Simulation summary

| compound | space group | case | method | remark | density of states within about 0.2 eV of the Fermi energy [states/eV per atom] |
|---|---|---|---|---|---|
| CoNiSi4 (101) surface | No. 123 | 9.2-Å-thick slab | PBE+rVV10L | - | 0.223 |
| InAuNiSn | P3m1 | (11-20) surface, 6.3 Å film | vdW-DF2 | - | 0.568 |
| alpha-Zr | P63/mmc | (10-10) surface, 16.5 Å film | PBE | - | 1.197 |
| hexagonal diamond elemental tin (0001) surface | No. 194 | H-terminated 15.2 Å slab | PBEsol | doubtful | 0.025 |